Calculated properties

compound  space group  case  functional  result
monoclinic ordered In0.125Al0.875N  Cm  Al-site Bi, atomically ordered alloy, substitution at the 2a Wyckoff site, 4 neighbouring N atoms, average site–N distance 1.91 Å  DD-RSH-CAM  nearest-neighbour Bi–N distance, charge state +2 2.07 Å; magnitude of the Bi displacement from its lattice site for defect charge +2 0.01 Å; nearest-neighbour Bi–N distance, charge state +1 2.15 Å; magnitude of the Bi displacement from its lattice site for defect charge +1 0.04 Å; nearest-neighbour Bi–N distance, charge state 0 2.20 Å; magnitude of the Bi displacement from its lattice site for defect charge 0 0.12 Å
α-silicon nitride  P31c, trigonal  Bi(Si), 6c Wyckoff site, 4 N neighbors, mean distance 1.74 Å  DFT-r2SCAN  nearest-neighbour Bi–N distance, charge state 0 2.21 Å; magnitude of the Bi displacement from its lattice site for defect charge 0 1.88 Å; nearest-neighbour Bi–N distance, charge state -1 2.17 Å; magnitude of the Bi displacement from its lattice site for defect charge -1 1.85 Å; nearest-neighbour Bi–N distance, charge state -3 2.24 Å; magnitude of the Bi displacement from its lattice site for defect charge -3 1.96 Å
w-aluminium nitride  -  Bi atom occupying an Al lattice site  DFT-HSE06  nearest-neighbour Bi–N distance, charge state -1 2.23 Å; magnitude of the Bi displacement from its lattice site for defect charge -1 0.27 Å; nearest-neighbour Bi–N distance, charge state -2 2.25 Å; magnitude of the Bi displacement from its lattice site for defect charge -2 0.39 Å